Simulation summary

| formula | symmetry | theory | result |
|---|---|---|---|
| NbMo$_{2}$ | Fmmm | r²SCAN | absolute value of eQV_zz/h at the molybdenum nucleus 0.643 MHz; highest-frequency Mo NQR line 0.189 MHz |
| LaCuAs | P6$_{3}$/mmc | r²SCAN | mean atoms-in-molecules (AIM) charge on La 1.49 e; mean atoms-in-molecules (AIM) charge on Cu -0.31 e; mean atoms-in-molecules (AIM) charge on As -1.19 e |
| TlLaP$_{2}$S$_{6}$ | P2$_{1}$/c | r²SCAN+rVV10 | K$_{0}$ 31 GPa |
| Sc4Au3Sn | R-3m | r²SCAN | principal EFG component V$_{zz}$ at the Sn site 4.46 ×10²¹ V/m²; Sn quadrupolar asymmetry parameter η$_{Q}$ 0.00 |
| half-Heusler MgAgAs | - | r²SCAN | ε″ (interband, 0.5 eV) 3.2; ε″ (interband, 0.75 eV) 3.3; ε″ (interband, 1 eV) 3.6; ε″ (interband, 1.25 eV) 4.2; ε″ (interband, 1.5 eV) 5.6; ε″ (interband, 2 eV) 12 |
| Zr$_{4}$AlC$_{2}$Sb | P$\bar{6}$m2 | r²SCAN | nearest-neighbour bond length d(Zr–C) 2.31 Å; nearest-neighbour bond length d(Zr–Sb) 3.04 Å; nearest-neighbour bond length d(Zr–Al) 3.05 Å |
| PbCdNiO$_{4}$ | Imma | r²SCAN+U | ΔE to next VB (same spin) 0.27 eV |
| Rb$_{6}$Au$_{3}$IBr$_{2}$ | C2/m | r²SCAN+rVV10 | theoretical smallest direct gap including spin–orbit coupling (SOC) 3.19 eV |